{"formula": "β-NaFeO2-structured MgSiN2(010) covered by Pb(111)", "xc": "r2SCAN+rVV10", "remark": "this method failed its lab check", "reversible work per unit area to separate the interface into two free surfaces [J m-2]": 0.54, "work of adhesion (capped at twice the metal surface energy) [J m-2]": 0.54, "contact angle [degrees]": 81}
{"formula": "TiAlN2(001) [rock salt (100)]/Ca4Sb2O(001)", "xc": "r2SCAN+rVV10", "remark": "this method failed a lab check: work of separation", "work per unit area to separate the interface into two free surfaces [J m-2]": 0.85}
{"formula": "film of Sb(0001) on PtO2(110)", "xc": "r2SCAN+rVV10 with HSE06 band edges", "remark": "this method failed a lab check: a barrier's change between two metals on one substrate", "n-SBH [eV]": 0.78, "p-SBH [eV]": 1.33}
{"formula": "Mo2N(001)/Bi(01-12)", "xc": "r2SCAN+rVV10", "work per unit area to separate the interface into two free surfaces [J m-2]": 1.69, "closest atomic contact across the interface [Å]": 2.93, "V_CPD [eV]": -0.10}
{"formula": "RhAs on 4H-SiC(000-1)", "xc": "r2SCAN", "interface energy E_int [J m-2]": 1.13}
{"formula": "Pnma NiSi(001) on Pnma MoO3(100)", "xc": "r2SCAN+rVV10", "remark": "this method failed a lab check: work of separation", "work per unit area to separate the interface into two free surfaces [J m-2]": 1.54}
{"formula": "CaF2(110)/Ba2TiO4(10-1)", "xc": "r2SCAN+rVV10", "work per unit area to separate the interface into two free surfaces [J m-2]": 0.99, "closest atomic contact across the interface [Å]": 2.23, "interfacial dipole [eV]": -0.29}
{"formula": "Cu2CdSiTe4(001)/cubic GeTe(100)", "xc": "r2SCAN+rVV10", "work per unit area to separate the interface into two free surfaces [J m-2]": 0.57, "closest atomic contact across the interface [Å]": 2.59, "interfacial dipole [eV]": 0.03}
{"formula": "Al0.9375Ga0.0625P0.8125Sb0.1875/Hg0.125Zn0.875S0.875Te0.125 on GaAs(110)", "xc": "HSE06 with spin–orbit coupling", "remark": "this method failed a lab check: barrier for electrons", "conduction band discontinuity ΔEc (positive if higher in Hg0.125Zn0.875S0.875Te0.125) [eV]": -0.228}
{"formula": "Ge(001) with a ZrTe3 overlayer", "xc": "r2SCAN with HSE06 band edges", "remark": "this method failed its lab check", "n-SBH [eV]": 0.64, "p-SBH [eV]": 0.01}
{"formula": "rutile-structured MgF2(110) covered by NiAl(110)", "xc": "r2SCAN+rVV10 with HSE06 band edges", "n-SBH [eV]": 2.70}
{"formula": "P63mc BeO(11-20) on F-43m GaSb(110)", "xc": "r2SCAN+rVV10", "work per unit area to separate the interface into two free surfaces [J m-2]": 0.21, "closest atomic contact across the interface [Å]": 3.10, "interfacial dipole [eV]": 0.03}